Computed values

Crystal; Case; Functional; Remark; Bader effective charge of the reacting Ge atom at the reaction's saddle point [e]; Bader effective charge of the reacting O atom at the reaction's saddle point [e]; Bader effective charge of the reacting C atom at the reaction's saddle point [e]; Bader effective charge of the reacting F atom at the reaction's saddle point [e]
clean rutile-type GeO₂(110); etch step CH2F2(g) → CH2F (on 1 O) + F (on 1 Ge) (CH2F2 breaking its C-F bond), computational cell spanning 1.07 nm² in the surface plane; r2SCAN+rVV10; "sensitive to the slab's thickness; charges from the smooth valence density"; 2.58; -1.20; 0.80; -0.68